DFT results

Within r²SCAN, an O atom (bonded to 4 In; 2.66 Å from the defect) at an O vacancy holding one H (charge +1; as H on metal; the missing O was bonded to 4 In; nearest metals In at 2.1 Å, In at 2.1 Å, In at 2.4 Å, In at 2.5 Å and In at 3.6 Å) in amorphous indium zinc oxide with an atomic In:Zn ratio of 1:1 (remark: such values missed their lab check; a learned potential made the glass) is found to have a quadrupole coupling C_Q of ¹⁷O of 2.20 MHz and a field-gradient asymmetry η of 0.67. Within HSE06 on r2SCAN geometries, an O atom (bonded to 2 In and 1 Ga at 1.80 to 2.14 Å) in InGaZnO₄ (amorphous, quench rate = 270 K/ps) (defect-free, quenched sample 4) (remark: such values missed their lab check; a learned potential made the glass) is found to have a quadrupole coupling C_Q of ¹⁷O of 5.86 MHz.